Computed values

We ran hybrid DFT (HSE06) on Hf7TiC8 (P4/mmm) and found that its N(E) within ~0.4 eV of E_F is 0.100 states/eV per atom.